According to r2SCAN+rVV10, amorphous InAlGaSnOx (In:Al:Ga:Sn = 66:16:11:7) (remark: a learned potential made the glass; this method failed its lab check; its conductivities tend to be low) has an Allen-Feldman thermal conductivity at 300 K of 0.730 W/m-K and a thermal diffusivity D at T = 300 K of 0.299 mm²/s.
At the r2SCAN+rVV10 level, amorphous Si-Al-Ca-O-N (cation ratio Si:Al:Ca = 62:27:11, N/(N+O) = 0.37) (remark: a learned potential made the glass; this method failed its lab check; its conductivities tend to be low) shows an Allen-Feldman thermal conductivity at 300 K of 1.11 W/m-K and a thermal diffusivity D at T = 300 K of 0.533 mm²/s.